r2SCAN predicts that B4N2PAs (Cm) has a ⟨d⟩ from the As site to its 3 NNs of 2.102 Å. HSE06+D3 gives monoclinic lithium metaarsenite (P21/m) a ⟨d⟩ from the As site to its 3 NNs of 1.813 Å.